beta-MoMgO₄, Au substitutional on Mg (site 2 of 2), 1 of 4 replaced
functional: GGA-PBEsol
theoretical energy separation between the highest filled and lowest empty states: 0.236 eV